At the PBEsol level, cubic Rb2CaMgF6 (Fm-3m) (1.5 GPa) shows a calculated direct band gap of 7.041 eV.

At the PBEsol level, tetragonal MgZnTe2 (P-4m2) (+2.4% strain along [001], no Poisson relaxation) shows an E_strained − E_unstrained of 3.050 meV per atom and a uniaxial stress (tension positive) of 1.386 GPa.